{"compound": "KLaSn₂O₆", "space_group": "P4/mmm", "system": "input structure in space group P4/mmm", "method": "GGA-PBE", "remark": "doubtful: it includes the strain energy of another functional's geometry", "E_form [eV/atom]": -2.08}
{"compound": "Zr₂MnCoSe₂", "space_group": "R3m", "method": "GGA-PBE", "E_form [eV/atom]": -0.52}
{"compound": "SnReS₂Se₂", "space_group": "P3m1", "method": "PET-OMat-S (machine-learned potential)", "remark": "doubtful: it includes the strain energy of another functional's geometry", "E_form [eV/atom]": -0.06}
{"compound": "Hf4MnPb2", "space_group": "I4/mcm", "method": "GGA-PBE", "E_form [eV/atom]": -0.14}
{"compound": "In₃GaAs₄", "space_group": "P-43m", "method": "GGA-PBE", "E_form [eV/atom]": -0.26}
{"compound": "HfVCd", "space_group": "I4mm", "method": "GGA-PBE", "remark": "doubtful: it includes the strain energy of another functional's geometry", "E_form [eV/atom]": 0.16}
{"compound": "W2GeSi3", "space_group": "C2/m", "method": "GGA-PBE", "remark": "doubtful: it includes the strain energy of another functional's geometry", "E_form [eV/atom]": -0.21}
{"compound": "Fe₈PtNi₃", "space_group": "P-3m1", "method": "SevenNet-0 (machine-learned potential)", "E_form [eV/atom]": 0.05}
{"compound": "Li₂CSe₃", "space_group": "C2/m", "method": "SevenNet-0 (machine-learned potential)", "E_form [eV/atom]": -0.27}
{"compound": "LiAu₂Sb₂", "space_group": "I4/mmm", "method": "r²SCAN", "E_form [eV/atom]": -0.08}
{"compound": "PbRuO₃Te", "space_group": "Amm2", "method": "SevenNet-l3i5 (machine-learned potential)", "E_form [eV/atom]": -0.60}
{"compound": "Ta₂MoN₃", "space_group": "P3", "method": "GGA-PBEsol", "E_form [eV/atom]": -1.07}
{"compound": "CdBeSeTe", "space_group": "P3m1", "method": "PET-MAD-S 1.6 (machine-learned potential)", "E_form [eV/atom]": -0.49}
{"compound": "Ba2CuMoSe6", "space_group": "I4/m", "method": "AM05", "remark": "doubtful: it includes the strain energy of another functional's geometry", "E_form [eV/atom]": -0.91}
{"compound": "Ga2PCl", "space_group": "P3m1", "method": "PET-OMat-S (machine-learned potential)", "remark": "doubtful: it includes the strain energy of another functional's geometry", "E_form [eV/atom]": -0.34}
{"compound": "Zr3SiO8", "space_group": "Cmmm", "method": "GGA-PBE", "remark": "doubtful: it includes the strain energy of another functional's geometry", "E_form [eV/atom]": -3.09}